First-principles data

crystal	space group	method	mean distance from the P site to its 5 nearest neighbours [Å]
magnesium metaphosphate (MgP2O6)	C2/m	DFT (r2SCAN)	1.663
Ga3 In1 P1 Sb3	Cm	DFT (r2SCAN)	2.710